Calculated properties

According to PET-MAD-S 1.6 (machine-learned potential), rhombohedral Ga₃Al₂P₄Bi [#160] has a lowest optical-branch frequency at the BZ center (negative for an imaginary mode) of 37.78 cm^-1.